Calculated properties

Within HSE, Nb2Ni3Al (P63/mmc) is found to have an average volume per atom of 13.2 Å³/atom.